Relaxed structures from a DFT study of H on Te's site in Bi3SbTe6 (R-3m)

They can include metastable forms and reference structures, such as a clean host or a free molecule. Learned potentials proposed many of the starting structures, and made any amorphous part.

A periodic cell (Bi36HSb12Te71, charge -3), relaxed in r2SCAN+rVV10 with forces of up to 0.12 eV/Å left:
120
Lattice="-4.3691 -12.6126 10.4233 -13.1074 2.5225 10.4233 -13.1074 -2.5225 -10.4233" pbc="T T T"
Te -15.29 -3.834 -6.724
H -12.236 -3.034 -4.996
Te -15.293 -6.288 -3.807
Te -8.742 -2.601 -3.772
Bi -13.469 -2.307 -3.809
Te -17.347 -2.588 -3.734
Sb -17.42 -4.959 -2.154
Bi -13.128 -4.908 -2.167
Bi -11.048 -1.294 -2.171
Bi -15.24 -8.83 -2.075
Sb -8.738 -5.043 -2.074
Bi -19.524 -1.336 -2.143
Bi -6.539 -1.285 -2.074
Te -15.234 -11.39 -0.058
Te -19.589 -3.821 -0.095
Te -15.236 -3.758 -0.077
Te -21.792 -0.026 -0.072
Te -17.397 -0.028 -0.056
Te -17.421 -7.629 -0.037
Te -13.052 -7.629 -0.03
Te -10.881 -3.8 -0.042
Te -6.51 -3.8 -0.023
Te -13.101 -0.039 -0.049
Te -8.665 -0.004 0.006
Te -4.331 -0.027 -0.035
Bi -15.224 -6.214 1.861
Sb -21.761 -2.549 1.907
Bi -17.419 -2.54 1.939
Sb -13.086 -2.534 1.887
Bi -19.605 -13.865 2.019
Bi -15.168 -13.869 2.01
Bi -21.786 -10.129 2.034
Sb -17.377 -10.053 1.968
Bi -13.047 -10.108 1.974
Bi -23.979 -6.337 2
Bi -19.574 -6.332 1.985
Bi -10.89 -6.307 1.962
Bi -6.541 -6.324 1.998
Bi -26.153 -2.545 1.993
Bi -8.719 -2.539 1.991
Sb -4.358 -2.532 1.976
Te -15.296 -8.856 3.649
Te -23.853 -1.361 3.643
Te -19.661 -1.323 3.633
Te -13.034 -12.653 3.737
Te -17.411 -12.589 3.696
Te -24.016 -8.868 3.702
Te -19.525 -8.862 3.691
Te -10.819 -8.886 3.681
Te -26.155 -5.066 3.749
Te -17.405 -5.05 3.704
Te -8.715 -5.072 3.748
Te -21.772 -4.993 3.657
Te -13.072 -4.986 3.653
Te -4.334 -5.006 3.686
Te -15.195 -1.321 3.659
Te -10.971 -1.325 3.667
Te -6.459 -1.322 3.709
Te -21.772 -12.628 3.775
Te -23.995 -11.356 6.625
Te -15.318 -11.335 6.627
Te -26.158 -7.654 6.649
Te -21.789 -7.58 6.584
Te -13.071 -7.603 6.6
Te -4.311 -7.586 6.59
Te -6.459 -3.793 6.634
Te -23.94 -3.735 6.644
Te -17.45 -0.016 6.602
Te -8.683 -0.025 6.568
Te -19.535 -11.398 6.695
Te -10.843 -11.341 6.668
Te -6.577 -11.337 6.667
Te -8.699 -7.666 6.672
Te -17.426 -7.635 6.651
Te -19.679 -3.757 6.654
Te -15.2 -3.773 6.669
Te -10.954 -3.783 6.658
Te -13.075 -0.088 6.66
Bi -21.718 -10.171 8.294
Sb -17.519 -10.169 8.281
Bi -23.972 -6.314 8.324
Bi -19.64 -6.334 8.333
Bi -6.486 -6.326 8.347
Bi -8.69 -2.537 8.327
Bi -10.854 1.223 8.332
Sb -26.129 -10.131 8.372
Bi -13.093 -10.116 8.358
Sb -8.69 -10.113 8.409
Bi -4.315 -10.099 8.357
Bi -15.254 -6.348 8.357
Bi -10.896 -6.34 8.361
Bi -17.452 -2.526 8.353
Sb -13.075 -2.55 8.395
Bi -15.262 1.244 8.372
Te -6.513 -8.863 10.369
Te -23.974 -8.844 10.364
Te -19.613 -8.84 10.38
Te -15.224 -8.828 10.424
Te -10.873 -8.848 10.403
Te -21.8 -5.065 10.379
Te -17.43 -5.062 10.394
Te -13.061 -5.057 10.386
Te -8.689 -5.068 10.369
Te -15.249 -1.281 10.392
Te -10.875 -1.289 10.359
Te -13.059 2.495 10.367
Bi -23.915 -11.401 12.294
Bi -15.358 -11.436 12.315
Bi -19.629 -11.382 12.372
Bi -10.922 -11.376 12.427
Sb -21.818 -7.598 12.369
Bi -17.44 -7.623 12.423
Sb -13.087 -7.64 12.398
Bi -15.238 -3.806 12.419
Te -21.81 -10.057 14.084
Te -13.084 -10.045 14.105
Te -19.692 -6.37 14.108
Te -15.195 -6.365 14.118
Te -17.447 -10.131 14.16
Te -15.174 -8.815 17.075

A periodic cell (Bi36HSb12Te71, atomic moments summing to 0.7 μB), relaxed in r2SCAN+rVV10 with forces of up to 0.12 eV/Å left:
120
Lattice="-4.3691 -12.6126 10.4233 -13.1074 2.5225 10.4233 -13.1074 -2.5225 -10.4233" pbc="T T T"
Te -15.312 -3.805 -6.689
Te -15.341 -6.266 -3.723
Te -10.905 -6.232 -3.708
Te -17.447 -2.589 -3.702
Te -8.764 -2.601 -3.737
H -12.402 -2.021 -3.099
Bi -13.166 -4.936 -2.111
Bi -19.713 -1.283 -2.084
Bi -10.981 -1.263 -2.087
Bi -15.301 -8.84 -2.046
Sb -17.484 -5.052 -2.007
Sb -8.775 -5.029 -2
Bi -6.569 -1.268 -2.018
Bi -15.38 -1.235 -1.877
Te -17.427 -0.038 -0.077
Te -19.651 -11.354 -0.004
Te -15.275 -11.359 -0.022
Te -17.469 -7.585 0.016
Te -8.738 -7.565 0.016
Te -13.112 -7.517 -0.015
Te -19.661 -3.783 0
Te -15.293 -3.806 0.045
Te -10.935 -3.771 0.021
Te -6.547 -3.778 0.025
Te -21.819 -0.006 -0.022
Te -13.086 -0.005 0.025
Te -4.365 -0.002 0.001
Bi -15.285 -13.864 2.012
Sb -17.471 -10.092 2.017
Bi -13.101 -10.014 1.961
Bi -24.037 -6.3 2.028
Bi -19.656 -6.305 2.022
Bi -10.907 -6.273 2.035
Bi -26.212 -2.528 2.025
Sb -21.847 -2.523 2.004
Sb -13.102 -2.527 2.028
Bi -8.745 -2.527 2.041
Sb -4.37 -2.517 2.02
Bi -19.671 -13.865 2.05
Bi -21.835 -10.125 2.053
Bi -15.306 -6.298 2.068
Bi -6.565 -6.292 2.054
Bi -17.475 -2.56 2.07
Te -17.452 -12.58 3.728
Te -24.077 -8.859 3.727
Te -19.579 -8.869 3.728
Te -15.336 -8.879 3.732
Te -10.858 -8.869 3.713
Te -6.611 -8.864 3.733
Te -21.847 -4.981 3.72
Te -4.359 -4.976 3.732
Te -23.983 -1.287 3.712
Te -19.728 -1.302 3.731
Te -15.24 -1.296 3.748
Te -6.479 -1.297 3.742
Te -21.803 -12.603 3.822
Te -13.12 -12.595 3.783
Te -17.49 -5.054 3.816
Te -26.207 -5.042 3.787
Te -13.105 -4.984 3.751
Te -8.735 -5.044 3.811
Te -10.979 -1.297 3.75
Te -13.108 -7.587 6.64
Te -4.362 -7.563 6.619
Te -21.85 -7.537 6.62
Te -17.499 0 6.639
Te -8.754 -0.015 6.602
Te -19.581 -11.356 6.729
Te -24.082 -11.316 6.672
Te -15.357 -11.314 6.688
Te -10.866 -11.325 6.705
Te -6.614 -11.32 6.695
Te -26.205 -7.625 6.694
Te -17.479 -7.643 6.711
Te -8.734 -7.639 6.699
Te -15.241 -3.756 6.704
Te -10.978 -3.759 6.696
Te -6.48 -3.754 6.7
Te -19.741 -3.745 6.712
Te -13.114 -0.07 6.696
Bi -21.85 -10.044 8.344
Sb -26.217 -10.093 8.404
Sb -17.485 -10.097 8.434
Bi -13.111 -10.097 8.408
Sb -8.738 -10.095 8.422
Bi -4.37 -10.078 8.375
Bi -24.034 -6.29 8.395
Bi -19.673 -6.305 8.402
Bi -15.283 -6.322 8.398
Bi -10.936 -6.325 8.386
Bi -6.539 -6.324 8.394
Bi -17.488 -2.51 8.396
Sb -13.113 -2.528 8.417
Bi -8.742 -2.523 8.389
Bi -15.315 1.249 8.386
Bi -10.922 1.252 8.383
Te -24.012 -8.845 10.411
Te -19.656 -8.841 10.422
Te -15.284 -8.834 10.44
Te -10.911 -8.826 10.432
Te -17.477 -5.049 10.429
Te -13.104 -5.047 10.423
Te -8.731 -5.049 10.417
Te -15.291 -1.265 10.416
Te -10.916 -1.264 10.408
Te -13.043 -12.574 10.513
Sb -21.84 -7.554 12.426
Sb -13.099 -7.568 12.432
Bi -10.912 -11.356 12.459
Bi -24.101 -11.301 12.524
Bi -19.622 -11.34 12.484
Bi -15.278 -11.344 12.486
Bi -17.474 -7.575 12.462
Bi -15.274 -3.773 12.459
Te -17.476 -10.085 14.235
Te -21.843 -10.025 14.15
Te -13.089 -10.013 14.166
Te -15.228 -6.338 14.151
Te -15.23 -8.795 17.11
Te -17.473 -10.092 20.826

A periodic cell (Bi36HSb12Te71, charge +2, atomic moments summing to 0.6 μB), relaxed in r2SCAN+rVV10:
120
Lattice="-4.3691 -12.6126 10.4233 -13.1074 2.5225 10.4233 -13.1074 -2.5225 -10.4233" pbc="T T T"
Te -15.351 -3.839 -6.702
H -13.118 -1.466 -5.607
Te -15.302 -6.221 -3.697
Te -10.907 -6.225 -3.667
Te -17.433 -2.559 -3.7
Te -8.781 -2.583 -3.681
Bi -15.285 -8.851 -2.068
Sb -17.466 -4.974 -2.103
Bi -6.544 -1.291 -2.059
Sb -8.755 -5.048 -1.978
Bi -19.7 -1.258 -2.049
Bi -13.109 -4.963 -1.934
Bi -10.884 -1.246 -1.871
Bi -15.299 -1.22 -1.842
Te -19.662 -11.352 0.012
Te -15.282 -11.328 -0.012
Te -21.838 -7.568 0.029
Te -8.749 -7.566 0.038
Te -13.119 -7.474 -0.022
Te -24.019 -3.786 0.012
Te -19.653 -3.782 0.036
Te -6.562 -3.778 0.035
Te -17.42 -0.039 -0.029
Te -8.808 -0.039 -0.039
Te -4.399 -0.01 0.017
Te -0.002 -0.003 0.005
Te -17.471 -7.568 0.086
Te -15.312 -3.798 0.088
Te -10.916 -3.789 0.083
Te -13.11 0.014 0.078
Sb -17.485 -9.806 1.857
Bi -19.718 -13.945 1.997
Bi -15.26 -13.927 1.996
Bi -21.841 -10.083 2.033
Bi -13.116 -10.071 2.041
Bi -24.057 -6.301 2.049
Bi -26.22 -2.555 2.033
Sb -4.389 -2.556 2.01
Sb -21.838 -2.526 2.003
Bi -10.897 -6.297 2.096
Bi -6.557 -6.3 2.064
Bi -19.707 -6.224 2.095
Bi -8.736 -2.55 2.11
Bi -17.478 -2.532 2.118
Sb -13.102 -2.507 2.072
Bi -15.271 -6.219 2.151
Te -24.086 -8.867 3.739
Te -19.596 -8.84 3.722
Te -15.366 -8.849 3.737
Te -23.976 -1.297 3.719
Te -17.482 -12.721 3.838
Te -21.841 -12.622 3.811
Te -13.12 -12.597 3.792
Te -10.874 -8.875 3.757
Te -6.617 -8.863 3.753
Te -8.728 -5.054 3.848
Te -26.216 -5.045 3.814
Te -13.082 -4.958 3.814
Te -4.367 -4.981 3.756
Te -21.886 -4.947 3.769
Te -19.741 -1.278 3.763
Te -15.237 -1.285 3.791
Te -10.976 -1.287 3.789
Te -6.483 -1.301 3.765
Te -17.499 -5.027 3.873
Te -21.85 -7.56 6.643
Te -13.11 -7.559 6.64
Te -4.369 -7.567 6.624
Te -17.478 -0.013 6.63
Te -8.739 -0.012 6.634
Te -24.085 -11.321 6.703
Te -10.866 -11.32 6.708
Te -6.615 -11.323 6.709
Te -26.204 -7.623 6.695
Te -17.487 -7.648 6.727
Te -8.743 -7.633 6.713
Te -19.745 -3.752 6.727
Te -15.244 -3.753 6.724
Te -10.971 -3.752 6.726
Te -6.484 -3.752 6.704
Te -13.112 -0.07 6.713
Te -19.592 -11.369 6.761
Te -15.359 -11.354 6.761
Sb -26.228 -10.075 8.418
Bi -13.103 -10.051 8.393
Sb -8.738 -10.092 8.427
Bi -4.373 -10.08 8.387
Bi -21.854 -10.047 8.397
Bi -24.019 -6.296 8.415
Bi -19.677 -6.316 8.425
Bi -15.289 -6.321 8.411
Bi -10.942 -6.309 8.419
Bi -6.562 -6.342 8.382
Bi -17.494 -2.517 8.413
Sb -13.113 -2.527 8.429
Bi -8.732 -2.509 8.416
Bi -15.317 1.242 8.392
Bi -10.917 1.246 8.389
Sb -17.473 -10.084 8.455
Te -26.192 -12.607 10.428
Te -10.933 -8.85 10.445
Te -24.027 -8.825 10.43
Te -17.483 -5.049 10.447
Te -13.109 -5.049 10.446
Te -15.299 -1.267 10.436
Te -19.672 -8.833 10.458
Te -15.293 -8.837 10.453
Sb -21.841 -7.555 12.448
Sb -13.11 -7.557 12.441
Bi -24.06 -11.31 12.53
Bi -19.639 -11.323 12.536
Bi -15.305 -11.319 12.541
Bi -10.886 -11.323 12.538
Bi -17.475 -7.565 12.483
Bi -15.284 -3.777 12.486
Te -21.854 -10.009 14.193
Te -13.103 -10.01 14.196
Te -15.232 -6.337 14.174
Te -17.478 -10.071 14.274
Te -15.234 -8.796 17.127

A periodic cell (Bi18HSb6Te35, charge +3), relaxed in r2SCAN+rVV10 with forces of up to 0.32 eV/Å left:
60
Lattice="-4.3691 -2.5225 -10.4233 8.7383 5.045 -10.4233 0 -15.1351 0" pbc="T T T"
Te 4.392 -5.03 -20.76
Sb 4.376 -7.309 -19.025
Bi 4.347 -0.022 -18.764
Te 2.119 -13.906 -17.09
Te 2.271 -6.326 -17.084
Te 4.393 -10.22 -16.94
Te 4.329 -2.483 -16.904
H 4.292 -11.725 -16.165
Te 0.019 -5.052 -14.271
Te 4.377 -5.136 -14.184
Te 0.017 -12.669 -14.099
Te 2.241 -8.828 -14.088
Te 6.527 -8.828 -14.105
Te 2.148 -1.225 -14.095
Te 6.581 -1.217 -14.119
Bi -2.234 -11.375 -12.494
Bi 0.01 -7.508 -12.455
Bi 2.174 -3.85 -12.472
Bi -2.084 -3.782 -12.47
Bi 6.584 -3.833 -12.522
Sb 4.399 -7.557 -12.418
Sb 0.004 0.004 -12.407
Bi 1.998 -11.256 -12.223
Bi 6.711 -11.243 -12.213
Bi 4.357 -0.203 -12.231
Te -2.188 -13.864 -10.387
Te -0.023 -10.09 -10.412
Te -2.176 -6.326 -10.384
Te 2.21 -6.306 -10.4
Te 6.561 -6.28 -10.408
Te 0.026 -2.556 -10.383
Te -4.361 -2.531 -10.424
Te 4.386 -2.541 -10.422
Te 2.166 1.24 -10.351
Te 6.578 1.244 -10.354
Te 4.366 -10.071 -10.344
Bi 6.477 -8.857 -8.364
Sb 0.012 -5.048 -8.417
Sb 4.348 2.51 -8.398
Bi -0.012 -12.621 -8.302
Bi 2.167 -8.825 -8.268
Bi -2.028 -1.264 -8.273
Bi 2.198 -1.268 -8.291
Bi 6.523 -1.213 -8.255
Bi -2.237 -8.71 -8.186
Bi 4.368 -5.147 -8.243
Te -2.262 -11.376 -6.656
Te -2.092 -3.823 -6.674
Te 2.253 -11.391 -6.621
Te 0.017 -7.469 -6.57
Te 2.13 -3.828 -6.619
Te 4.362 0.094 -6.586
Te 4.364 -7.611 -6.51
Te 0.059 0.012 -6.507
Te 0.011 -10.113 -3.864
Te 2.133 -6.272 -3.747
Te -0.01 -2.55 -3.713
Te 2.266 1.299 -3.727
Sb 0.023 -4.959 -2.097
Bi 0.028 -12.548 -2.036

A periodic cell (Bi18HSb6Te35, charge +3), relaxed in r2SCAN+rVV10 with forces of up to 0.39 eV/Å left:
60
Lattice="-4.3691 -2.5225 -10.4233 8.7383 5.045 -10.4233 0 -15.1351 0" pbc="T T T"
Sb 4.37 -7.585 -18.845
Bi 4.308 -0.055 -18.73
Te 4.397 -10.037 -17.132
Te 2.114 1.203 -17.079
Te 2.277 -6.366 -17.003
Te 4.35 -2.554 -16.93
H 5.255 2.414 -16.303
Te -0.014 -5.057 -14.286
Te 4.379 -5.143 -14.177
Te 0.017 -12.683 -14.107
Te 6.515 -8.857 -14.126
Te 2.222 -8.849 -14.115
Te 6.59 -1.263 -14.089
Te 2.159 -1.248 -14.117
Bi -2.24 -11.343 -12.492
Sb 4.444 -7.627 -12.518
Bi -0.032 -7.54 -12.496
Bi -2.117 -3.822 -12.461
Bi 2.161 -3.839 -12.513
Bi 6.621 -3.837 -12.455
Sb 0.024 -0.018 -12.437
Bi 2.032 -11.29 -12.244
Bi 4.379 -0.216 -12.238
Bi 6.703 3.818 -12.218
Te -2.197 -13.879 -10.389
Te -4.347 -10.117 -10.4
Te 0.018 -10.118 -10.44
Te -2.173 -6.342 -10.407
Te 6.541 -6.324 -10.382
Te 0.007 -2.559 -10.404
Te 4.373 -2.543 -10.436
Te 2.174 1.226 -10.361
Te 8.703 5.006 -10.432
Te 4.358 -10.093 -10.342
Te 2.18 -6.305 -10.33
Te 6.574 1.218 -10.338
Sb 0.202 -5.163 -8.604
Bi -2.089 -16.291 -8.375
Sb 4.347 2.482 -8.383
Bi 0.011 -12.632 -8.299
Bi 2.207 -8.9 -8.252
Bi -2.261 -8.811 -8.254
Bi 6.527 -8.85 -8.338
Bi 2.186 -1.286 -8.317
Bi 6.558 -1.303 -8.274
Bi 4.434 -5.161 -8.197
Te 0.019 -7.509 -6.663
Te 2.126 -3.851 -6.665
Te -2.234 -11.413 -6.631
Te 2.252 -11.431 -6.576
Te 0.018 -0.006 -6.552
Te 4.372 0.035 -6.613
Te 4.377 -7.626 -6.487
Te -2.305 -3.699 -6.5
Te 0.008 -10.113 -3.852
Te 2.111 -6.283 -3.76
Te -0.024 -2.587 -3.674
Te 2.251 1.275 -3.73
Bi 0.044 -12.566 -2.042
Sb 0.016 -5.056 -1.989

A periodic cell (Bi18HSb6Te35, charge -1), relaxed in r2SCAN+rVV10 with forces of up to 0.13 eV/Å left:
60
Lattice="-4.3691 -2.5225 -10.4233 8.7383 5.045 -10.4233 0 -15.1351 0" pbc="T T T"
Bi 4.352 -0.02 -18.873
Sb 4.343 -7.577 -18.824
Te 2.156 -13.884 -17.134
Te 4.385 -10.017 -17.113
Te 2.245 -6.328 -17.1
Te 4.378 -2.503 -17.073
Te 0.008 -12.724 -14.165
Te 6.522 -8.754 -14.225
Te 0.036 -5.072 -14.23
Te 4.36 -5.104 -14.193
Te 2.088 -1.197 -14.163
Te 2.29 -8.944 -14.149
Te 6.505 -1.109 -14.148
H 5.341 -12.041 -13.774
Bi 6.588 -11.328 -12.613
Bi 2.353 -11.768 -12.512
Bi -2.168 -11.337 -12.462
Bi 0.062 -7.638 -12.5
Sb 4.349 -7.61 -12.481
Bi -2.15 -3.81 -12.468
Bi 2.202 -3.776 -12.464
Bi 6.526 -3.695 -12.507
Bi 4.104 0.333 -12.499
Sb -0.062 -0.035 -12.45
Te 2.2 -6.318 -10.454
Te -4.266 -17.59 -10.377
Te -2.188 -13.836 -10.413
Te 0.036 -10.14 -10.424
Te 4.386 -10.122 -10.447
Te -2.15 -6.311 -10.445
Te 6.568 -6.265 -10.442
Te 0.026 -2.537 -10.417
Te 4.342 -2.46 -10.431
Te 6.528 1.301 -10.449
Te 2.103 -13.915 -10.332
Bi -2.143 -8.836 -8.455
Bi 6.524 -8.827 -8.453
Bi 4.385 -5.003 -8.453
Bi -2.188 -16.393 -8.393
Sb 4.371 -12.605 -8.381
Bi 2.212 -8.828 -8.4
Sb -0.027 -5.063 -8.407
Bi 6.564 -1.233 -8.4
Bi -0.064 -12.603 -8.291
Bi 2.156 -1.313 -8.291
Te 2.248 -11.357 -6.66
Te 0.006 -7.501 -6.681
Te 2.155 -3.862 -6.651
Te -2.119 -3.8 -6.693
Te 4.389 0.064 -6.66
Te -2.269 -11.325 -6.64
Te 4.387 -7.562 -6.649
Te 0.01 -15.124 -6.545
Te 2.222 -13.85 -3.76
Te -0.001 -10.042 -3.808
Te 2.122 -6.28 -3.768
Te 0.04 -2.583 -3.807
Sb -0.045 -5.04 -2.052
Bi -0.003 -12.567 -2.043
Te -0.006 -7.542 -0.034

A periodic cell (Bi18HSb6Te35, charge -1), relaxed in r2SCAN+rVV10:
60
Lattice="-4.3691 -2.5225 -10.4233 8.7383 5.045 -10.4233 0 -15.1351 0" pbc="T T T"
Bi 4.334 -0.038 -18.884
Sb 4.332 -7.584 -18.834
Te 4.384 -10.015 -17.105
Te 2.231 -6.339 -17.105
Te 4.37 -2.521 -17.095
Te 2.154 1.24 -17.136
Te 0.02 -12.728 -14.171
Te 2.283 -8.922 -14.183
Te 6.516 -8.735 -14.207
Te 0.004 -5.077 -14.241
Te 4.348 -5.102 -14.206
Te 2.061 -1.241 -14.19
Te 6.505 -1.14 -14.179
H 5.041 -11.814 -13.47
Bi 2.483 -11.895 -12.638
Bi -2.159 -11.321 -12.455
Bi 6.535 -11.245 -12.49
Bi 0.059 -7.646 -12.518
Sb 4.326 -7.594 -12.51
Bi -2.191 -3.817 -12.491
Bi 2.171 -3.803 -12.465
Bi 6.525 -3.711 -12.511
Sb -0.073 -0.043 -12.472
Bi 4.089 0.246 -12.539
Te -2.171 -6.311 -10.461
Te 6.505 1.293 -10.455
Te -4.279 -17.585 -10.372
Te 2.115 -13.898 -10.371
Te -2.186 -13.837 -10.418
Te 0.038 -10.134 -10.429
Te 4.366 -10.099 -10.418
Te 2.173 -6.324 -10.446
Te 6.554 -6.277 -10.435
Te 0 -2.546 -10.43
Te 4.331 -2.504 -10.431
Bi -2.151 -8.856 -8.491
Bi 4.365 -5.009 -8.451
Bi -2.197 -16.388 -8.377
Sb 4.366 -12.601 -8.375
Bi 2.18 -8.807 -8.357
Bi 6.501 -8.834 -8.441
Sb -0.046 -5.055 -8.427
Bi 6.552 -1.254 -8.404
Bi -0.062 -12.597 -8.311
Bi 2.137 -1.318 -8.324
Te 2.233 -11.362 -6.652
Te -2.27 -11.33 -6.662
Te -0.024 -7.495 -6.685
Te -2.151 -3.812 -6.703
Te 2.128 -3.847 -6.661
Te 4.369 0.048 -6.681
Te 0.015 -15.118 -6.557
Te 4.374 -7.56 -6.626
Te 2.202 -13.849 -3.774
Te 0.005 -10.041 -3.808
Te 2.112 -6.272 -3.781
Te -0.044 -2.57 -3.8
Sb -0.074 -5.02 -2.078
Bi 0 -12.548 -2.038
Te -0.014 -7.559 -0.04

A periodic cell (Bi18HSb6Te35, charge +3), relaxed in HSE06 with forces of up to 0.28 eV/Å left:
60
Lattice="-4.3691 -2.5225 -10.4233 8.7383 5.045 -10.4233 0 -15.1351 0" pbc="T T T"
Te 4.384 -5.079 -20.764
Sb 4.368 -7.311 -19.034
Bi 4.342 -0.051 -18.791
Te 2.257 -6.325 -17.138
Te 2.106 1.191 -17.132
Te 4.394 -10.233 -16.979
Te 4.333 -2.506 -16.947
H 4.411 -11.614 -16.023
Te 0.011 -5.066 -14.259
Te 4.371 -5.161 -14.179
Te 0.003 -12.687 -14.101
Te 2.227 -8.828 -14.083
Te 6.514 -8.834 -14.096
Te 2.143 -1.256 -14.092
Te 6.583 -1.254 -14.113
Bi -2.235 -11.4 -12.513
Bi -0.002 -7.519 -12.471
Bi 2.172 -3.874 -12.484
Bi 6.579 -3.873 -12.524
Bi -2.084 -3.798 -12.476
Sb 4.396 -7.575 -12.439
Sb 0.007 -0.01 -12.436
Bi 1.981 -11.256 -12.236
Bi 6.718 -11.249 -12.219
Bi 4.358 -0.241 -12.24
Te 4.379 -2.539 -10.452
Te -2.198 -13.885 -10.417
Te -0.011 -10.12 -10.446
Te 4.369 -10.093 -10.359
Te -2.179 -6.34 -10.402
Te 2.195 -6.32 -10.418
Te 6.555 -6.305 -10.429
Te 0.014 -2.574 -10.401
Te 2.168 1.227 -10.373
Te 6.564 1.234 -10.37
Te 8.72 5.009 -10.447
Bi 6.468 -8.902 -8.356
Sb 0.005 -5.068 -8.448
Sb 4.333 2.487 -8.414
Bi -0.022 -12.646 -8.337
Bi 2.165 -8.848 -8.294
Bi 4.358 -5.173 -8.275
Bi -2.036 -1.299 -8.305
Bi 2.182 -1.287 -8.316
Bi 6.511 -1.215 -8.278
Bi -2.239 -8.72 -8.209
Te -2.261 -11.374 -6.707
Te 2.233 -11.414 -6.662
Te -2.093 -3.849 -6.73
Te 2.123 -3.848 -6.669
Te 4.349 -7.62 -6.552
Te 0.017 -7.484 -6.618
Te 0.037 -0.018 -6.567
Te 4.348 0.075 -6.62
Te 0.005 -10.134 -3.857
Te 2.119 -6.289 -3.751
Te -0.003 -2.578 -3.707
Te 2.267 1.283 -3.722
Sb 0.012 -4.981 -2.133
Bi 0.028 -12.56 -2.047

A periodic cell (Bi18HSb6Te35, charge +2, net moment 1 μB), relaxed in HSE06:
60
Lattice="-4.3691 -2.5225 -10.4233 8.7383 5.045 -10.4233 0 -15.1351 0" pbc="T T T"
Te 4.38 -5.089 -20.751
Sb 4.365 -7.306 -19.01
Bi 4.346 -0.062 -18.794
Te 2.26 -6.326 -17.128
Te 2.108 1.192 -17.124
Te 4.389 -10.237 -16.979
Te 4.369 -2.526 -16.983
H 4.411 -11.592 -16.01
Te 4.374 -5.156 -14.169
Te 0.019 -5.072 -14.218
Te 0.028 -12.697 -14.108
Te 2.246 -8.854 -14.082
Te 6.491 -8.853 -14.088
Te 2.147 -1.233 -14.097
Te 6.567 -1.228 -14.109
Bi -2.188 -11.397 -12.49
Bi 0.017 -7.554 -12.45
Bi -2.108 -3.805 -12.461
Bi 2.197 -3.841 -12.468
Bi 6.557 -3.842 -12.502
Sb 4.39 -7.582 -12.438
Sb 0.011 -0.009 -12.441
Bi 2.135 -11.366 -12.317
Bi 4.343 -0.05 -12.318
Bi 6.606 -11.312 -12.24
Te 0.054 -10.157 -10.452
Te 4.373 -2.464 -10.46
Te 8.68 4.983 -10.463
Te -2.197 -13.889 -10.413
Te 4.362 -10.097 -10.351
Te -2.181 -6.343 -10.398
Te 2.192 -6.321 -10.412
Te 6.553 -6.306 -10.422
Te 0.014 -2.572 -10.401
Te 6.557 1.229 -10.361
Te 2.153 1.221 -10.348
Bi 6.465 -8.897 -8.358
Sb 0.008 -5.07 -8.431
Sb 4.323 2.482 -8.382
Bi -0.032 -12.637 -8.338
Bi -2.172 -8.761 -8.269
Bi 2.162 -8.835 -8.296
Bi 4.355 -5.093 -8.336
Bi -2.076 -1.323 -8.348
Bi 2.181 -1.296 -8.317
Bi 6.51 -1.22 -8.278
Te -2.271 -11.371 -6.685
Te 2.232 -11.413 -6.652
Te -2.096 -3.855 -6.729
Te 2.117 -3.856 -6.654
Te 4.356 -7.579 -6.587
Te 0.016 -7.477 -6.612
Te 0.003 -0.037 -6.593
Te 4.343 0.073 -6.609
Te 0.005 -10.125 -3.812
Te 2.124 -6.292 -3.74
Te -0.027 -2.592 -3.697
Te 2.255 1.276 -3.71
Sb 0.005 -4.988 -2.132
Bi 0.01 -12.578 -2.032

A periodic cell (Bi18HSb6Te35, charge +1), relaxed in HSE06 with forces of up to 0.15 eV/Å left:
60
Lattice="-4.3691 -2.5225 -10.4233 8.7383 5.045 -10.4233 0 -15.1351 0" pbc="T T T"
Sb 4.361 -7.576 -18.914
Bi 4.355 -0.018 -18.849
Te 4.382 -10.022 -17.188
Te 2.26 -6.359 -17.158
Te 2.134 1.224 -17.186
Te 4.353 -2.506 -17.06
Te 0.049 -5.015 -14.289
Te 0.01 -12.675 -14.163
Te 6.502 -8.796 -14.166
Te 4.381 -5.11 -14.189
Te 2.133 -1.181 -14.173
Te 6.602 -1.166 -14.186
Te 2.246 -8.811 -14.15
H 4.275 1.814 -13.303
Sb 0.005 -15.121 -12.502
Bi -2.237 -11.34 -12.528
Sb 4.395 -7.551 -12.491
Bi 0.014 -7.498 -12.545
Bi -2.099 -3.785 -12.536
Bi 2.202 -3.756 -12.489
Bi 6.568 -3.727 -12.513
Bi 4.355 0.119 -12.456
Bi 2.06 -11.302 -12.325
Bi 6.697 3.854 -12.3
Te -2.195 -13.861 -10.468
Te 0.039 -10.113 -10.531
Te -2.173 -6.312 -10.47
Te 2.182 -6.304 -10.457
Te 6.561 -6.296 -10.472
Te 0.006 -2.532 -10.463
Te 6.564 1.255 -10.451
Te 4.369 -10.089 -10.42
Te 4.363 -2.597 -10.367
Te 2.175 1.24 -10.436
Sb -0.007 -5.044 -8.482
Bi -0.025 -12.628 -8.386
Bi 2.206 -8.801 -8.362
Bi 6.487 -8.807 -8.403
Bi 4.353 -5.058 -8.438
Bi 2.186 -1.308 -8.401
Bi 6.53 -1.302 -8.398
Sb 4.355 2.509 -8.438
Bi -2.107 -16.338 -8.347
Bi -2.273 -8.773 -8.34
Te -2.127 -3.796 -6.768
Te -2.256 -11.391 -6.727
Te 2.249 -11.399 -6.723
Te -0.006 -7.474 -6.719
Te 2.106 -3.846 -6.719
Te 4.376 0.047 -6.718
Te 0.013 -15.124 -6.625
Te 4.359 -7.601 -6.624
Te -0.022 -10.046 -3.867
Te 2.261 -13.827 -3.789
Te 2.125 -6.256 -3.8
Te 0.004 -2.573 -3.746
Bi 0.018 -12.523 -2.124
Sb 0.016 -5.022 -2.096
Te -0.015 -15.133 -0.108
Te 0.024 -7.566 -0.042
